Computed values

Within DFT (r2SCAN), BaHBr2 (P2/m) is found to have a ⟨d_NN⟩ for Br of 3.105 Å.
Within rVV10, AtBr2Cl (Cmc21) is found to have a ⟨d_NN⟩ for Br of 2.792 Å.
Rb2TeBr2Cl2I2 (C2/m) was studied in DFT (r2SCAN), where its ⟨d_NN⟩ for Br equals 2.724 Å and its ⟨d_NN⟩ for Cl equals 2.556 Å.
K2TeI2Br2 (Fmmm) was studied in hybrid DFT (HSE06), where its ⟨d_NN⟩ for Br equals 2.758 Å.
Within r2SCAN+D3(BJ), Os3O6Br5Cl (Fmm2) is found to have a ⟨d_NN⟩ for Br of 2.497 Å.